Calculated properties

Q: What does DD-PBE0 on HSE06 geometries give for a P dopant on an O site in monoclinic hafnium oxide (net charge +2, electron spin 1/2, host O site with 3 bonds to Hf averaging 2.08 Å, symmetry close to C1) (remark: this charge is never the stable one)?
A: The spin population summed over all Hf atoms is 0.14 electrons, the spin population summed over all O atoms is 0.30 electrons and the spin population summed over all P atoms is 0.56 electrons.